orthorhombic Mg₃ZrTi₂Pd₆ (Immm)
functional: DFT (r2SCAN)
mean interatomic distance between titanium and its 8 nearest neighbouring atoms: 2.732 Å

triclinic Ta₄W₄TiRu (P1̄)
functional: DFT (PBEsol)
mean interatomic distance between titanium and its 8 nearest neighbouring atoms: 2.774 Å

monoclinic Nb₄TaTi₃Si₄ (C2/m)
functional: DFT (r2SCAN)
mean interatomic distance between titanium and its 8 nearest neighbouring atoms: 2.619 Å
mean interatomic distance between tantalum and its 8 nearest neighbouring atoms: 2.632 Å